DFT results

Crystal; Symmetry; Theory; Formation enthalpy [eV/atom]
Nb₂PuSb₂Si₂; I4/mmm; GGA-PBE; -0.47
CaNiSi; Imm2; r²SCAN; -0.47
CoGaSc; Pnma; r²SCAN; -0.44
CuMnNiSi; F-43m; r²SCAN; -0.26
Ca₂Pt; Pnma; r²SCAN; -0.81
Cl₃OS; P1; r²SCAN; -0.51
Cr₂O₄Pd; I4₁/amd; r²SCAN; -1.73
H₃LiO₆Pt₂; Cm; r2SCAN+D4; -1.04